Computed values

| compound | space group | method | result |
|---|---|---|---|
| RbCu3S2 | C2/m | HSE06 + SOC | intrinsic electrical conductivity in the most conductive direction divided by the relaxation time at 900 K 0.00078 ×10¹⁸ per Ω m s; second-highest principal conductivity over scattering time at 900 K without doping 0.00051 ×10¹⁸ per Ω m s; electrical conductivity divided by relaxation time (undoped, third-best conducting axis, 900 K) 0.00041 ×10¹⁸ per Ω m s |
| Cu2ZnGeTe4 | I-42m | r2SCAN+rVV10 | volume per atom 26.8 Å³ per atom |
| Al5Ge | Cmmm | r2SCAN | energy of the highest-frequency phonon mode 41 meV |
| Cu2MgO4 | I4_1/a | r2SCAN | static dielectric constant 15.5 |